DFT results

Compound	Case	Theory	r(F-N) at the TS, bond broken [Å]	Lower bound on the imaginary frequency of the first-order saddle point [1/cm]
bare Cu(100)	etch step NF3(g) → F (on 2 Cu) + NF2 (on 3 Cu) (NF3 breaking its N-F bond), 1.01 nm² cell	r2SCAN+rVV10	1.57	449